Simulation summary

RPBE against the same structure relaxed again predicts that the Mn-Pd compound MnPd2 [Immm, No. 71] (compare: structure) has an energy in RPBE above the lower structure in its try's report of 38 meV per atom.

RPBE against the same structure relaxed again gives AlP [P42/mnm] (compare: structure) an energy in RPBE above the lower structure in its try's report of 56 meV per atom.